aqueous cleavage of the In-O bond of [In(OH)3-OSi(OH)3]⁻ (a cluster model of a silicate of In) by water, hydrolysis in pure H₂O, 3 explicit waters in addition to the reactants; ωB97M-V/C-PCM//B3LYP-D4 (remark: this method missed its lab check; the metal has fewer neighbors than in many solids, so may react far more easily than its film; the metal may hold too few waters; ωB97M-V's barriers on metals are below measured ones; forms with a further bridge, which can be much lower, were left out); Gibbs energy of activation at 25 °C taken as the largest increase from the reactants or any preceding minimum 21.9 kJ mol⁻¹; log10(k$_{Eyring}$/s⁻¹) per bond at 25 °C in pure water 9.0
low-density non-crystalline InGaZnO$_4$ (mass density 5.53 g/cm³), O atom (bonded to 3 In; 3.17 Å from the defect) at an O vacancy holding one H (charge -1; as H on metal; the missing O was bonded to 2 In and 1 Zn; nearest metals Zn at 1.7 Å, In at 1.7 Å, In at 2.3 Å, Zn at 3.2 Å and In at 3.3 Å); LAK on r2SCAN geometries (remark: such values missed their lab check; a learned potential made the glass; metals trap two of the electrons, and in HSE06 such forms are almost never as stable as charge +1); electric quadrupole coupling constant C_Q of the O-17 nucleus 3.64 MHz
gas-phase ion-pair formation e⁻ + ZnEt(OtBu) → ZnEt⁻ + OtBu⁺ (rearranged) + e⁻; ωB97M-V//ωB97X-D3(BJ) (remark: not checked against measurements); E$_{th}$ (thermochemical, 0 K) 8.83 eV
C (space group Fd$\bar{3}$m), interstitial silver (Ag$_{\mathrm{i}}$), ground-state configuration along the migration path; PBEsol (remark: the same calculation in r2SCAN missed its lab check); lowest of the three principal elastic dipole components, charge +1, Fermi level pinned to the VBM (positive = lattice dilation) 44.1 eV; intermediate principal component of the defect elastic dipole in charge state +1, Fermi energy at the valence-band maximum, positive for a defect that expands the host 56.5 eV; highest principal component of the elastic dipole tensor, P$_{max}$ (charge state +1, Fermi level at the valence band maximum, positive for expansion of the host) 99.0 eV
gaseous THF, name: tetrahydrofuran; CCSD(T)//ωB97X-D3(BJ); IE_v 9.64 eV; adiabatic ionization energy 9.40 eV
gas-phase dissociative ionization e⁻ + BuPO3H2 → CH2CH2P(O)(OH)2⁺ (rearranged) + C2H5 + 2 e⁻, parent molecule: butylphosphonic acid; B2GP-PLYP-D3(BJ)//ωB97X-D3(BJ) (remark: not checked against measurements); E$_{th}$ (thermochemical, 0 K) 11.26 eV
MoO$_2$Cl* dissociation to MoOCl* + O* on O/Mo(110) with an initial coverage of 8.0 O atoms/nm², supercell area of 1.12 nm²; optB88-vdW//rev-vdW-DF2 (remark: the same calculation in rev-vdW-DF2 missed its lab check on clean surfaces' barriers; the barrier may be too high, as the path starts above the reactants' lowest state; the saddle has no imaginary mode on a rigid slab; the layer rearranges into a higher form than its reference, and a lower one may exist); reverse activation barrier from the separately adsorbed products 0.69 eV; transition-state destabilisation relative to the clean surface, both energies referenced to the gas (positive = less stable) 1.65 eV
gas-phase dissociative electron attachment e⁻ + GeMe(SiH3) → Ge(SiH3) + CH3⁻; ωB97M-V//ωB97X-D3(BJ) (remark: not checked against measurements); E$_{th}$ (thermochemical, 0 K) 2.60 eV
SiMe3(NHSiMe3) adsorbed on amorphous SiO2 with 2.1 OSiMe3 and 2.1 OH per nm², molecularly adsorbed at 0.69 per nm²; ωB97M-V//r2SCAN+rVV10 (remark: not checked against measurements; one small patch, and a learned potential made the glass; the surface is metastable, as it has a lower form); ΔE$_{ads}$ (negative means binding) -0.88 eV
beta-Si3N4 (space group P63/m), Fe on Si's site, charge +1, spin 5/2, about Cs symmetry, nucleus: N with 2 Si at 1.76 Å and 1 Fe at 2.00 Å, 2.0 Å from the atom with the most spin; HSE06 (remark: a state with opposed spins is lower; not HSE06's ground state); smallest-magnitude principal value of the ¹⁴N hyperfine tensor 3.08 MHz; ¹⁴N HFC principal value A$_{ii}$ (second largest in magnitude) 7.49 MHz; principal ¹⁴N hyperfine coupling constant of largest magnitude 24.0 MHz; core spin-polarisation contribution to the ¹⁴N Fermi contact term -8.04 MHz
Si vacancy near the SiO$_2$/Si$_{0.75}$Ge$_{0.25}$(001) interface (Si$_{0.75}$Ge$_{0.25}$ strained to Si), 4.8 Å into the Si0.75Ge0.25 from interface 2, at a site bonded to 1 Ge + 3 Si, Fermi level at the VBM of Si0.75Ge0.25, against Si; r2SCAN (remark: one site in one model; a nearby site is lower; a lower state of another sort isn't counted; includes a wider rearrangement of the stack; not checked against measurements); formation energy for a defect charge of -2 4.27 eV
MgAg$_2$Cd (space group Fm$\bar{3}$m); r2SCAN + spin-orbit coupling (remark: not checked against measurements); specific Sharvin conductance, (001) plane 0.795 ×10¹⁵ S/m²; specific Sharvin conductance, (110) plane 0.780 ×10¹⁵ S/m²; specific Sharvin conductance, (111) plane 0.819 ×10¹⁵ S/m²; orientation-averaged ballistic conductance per unit area 0.797 ×10¹⁵ S/m²
Si DB backed by three N atoms near the interface of Si$_3$N$_4$ with the polar faces of GaN, 5.1 Å into the amorphous Si3N4 from interface 2, the N face, (000-1), of GaN against Si3N4, total charge 0, reaction: Si-H + HF → Si-F + H2; HISS (remark: one path at one site in one model; not checked against measurements); E$_{rel}$ of the initial state (ref. charge-neutral passivated site alone and free HF) 0.14 eV; transition state (TS) energy with the non-interacting neutral passivated defect and HF gas molecule as the reference 2.03 eV; final-state energy relative to the isolated neutral passivated site and gas-phase HF 1.17 eV; total-energy change from separated reactants to separated products -1.16 eV
clean Ge(001)-2×1, reaction PH3(g) → PH2* + H* (dissociative adsorption) at neighbouring atoms of two dimers in one row (bare Ge and bare Ge), 2.56 nm² cell; HSE06-D3(BJ)//r2SCAN+rVV10 (remark: not checked against measurements); binding energy before reaction (negative if bound) -1.13 eV; E$_{rxn}$ (product vs. separated reactants) -1.37 eV
amorphous oxide with a metal composition of In:Ga:Zn = 4:2:3, Zn atom (neighbours O at 1.94, 1.96 and 2.24 Å; H at 1.61 Å; nearest metal Zn at 2.57 Å; 1.61 Å from the defect) at interstitial H (charge -1; as H on metal; nearest metals Zn at 1.6 Å, Zn at 2.0 Å, Ga at 2.5 Å, In at 3.2 Å and In at 3.2 Å); r2SCAN (remark: such values missed their lab check; a learned potential made the glass; usually not the lowest form at this charge); zinc-67 quadrupolar coupling C_Q 33.2 MHz; asymmetry parameter η of the electric field gradient tensor 0.64
single gas-phase pair of neutral Sr and Zr atoms, lowest-energy state found, separate α and β spatial orbitals; scalar-relativistic LDA (remark: unlike r2SCAN's); excess of α over β electrons at an interatomic distance of 2 Å 0.00; excess of α over β electrons at an interatomic distance of 2.2 Å 0.00